Calculated properties

Q: What does r2SCAN+SOC give for hafnium at the tantalum position (Hf(Ta)) in Ta3Ni intermetallic (Pm-3n, no. 223) (on 1 of 24 sublattice sites)?
A: The substitution energy is 0.0 eV.

Task: estimate the vdW-DF-cx result for the titanium vanadium germanide TiVGe (P4/nmm, no. 129) (remark: doubtful: it includes the strain energy of another functional's geometry).
Answer: formation energy per atom -0.6 eV per atom

Q: What does HSE06 give for the (10-10) surface of kotulskite (PdTe) (P63/mmc) (7.2 Å film)?
A: The density of states within about 0.2 eV of the Fermi energy is 0.304 states/eV per atom.

Task: estimate the optPBE-vdW result for TaW5 (C2/m).
Answer: density of states within about 0.2 eV of the Fermi energy 0.389 states/eV per atom

Task: estimate the r²SCAN result for the (100) face of GeO2 (C2/m, no. 12) (13.7 Å thick film).
Answer: valence band maximum below the vacuum level 8.8 eV

Q: What does TASK give for a thin (010)-oriented layer of SiS2 (slab thickness of about 12 Å)?
A: The CBM depth below vacuum is 3.6 eV.

Task: estimate the HSE06 result for the francium thallium tantalum oxide Fr2TlTaO4 (Imm2, no. 44).
Answer: formation energy per atom -2.0 eV per atom

Task: estimate the MS-B86bl result for a neutral iron vacancy (V(Fe)) (13-fold site) in Fe6SiGe2 (P31m, no. 157) (relative to the pure elements, supercell of 27 atoms) (remark: doubtful: it includes the strain energy of another functional's geometry).
Answer: defect formation energy 1.3 eV